Computed values

| Formula | Case | Functional | Remark | Energy change on adsorption of the intact molecule (negative if bound) [eV] |
|---|---|---|---|---|
| methylated amorphous SiO2 with 2.8 Si-CH3/nm² and 1.4 OH/nm² (model of SiOCH) | H2O adsorbed on a full inhibitor layer of (dimethylamino)trimethylsilane (bound by SiMe3(NMe2) + H* → SiC3H9* + C2H7N; 0.7 per nm²), lateral cell area: 1.45 nm² | optB88-vdW//r2SCAN+rVV10 | r2SCAN+rVV10 missed its lab check on layers' densities and losses; one patch of a glass that a learned potential made; the slab may have a lower form | -0.35 |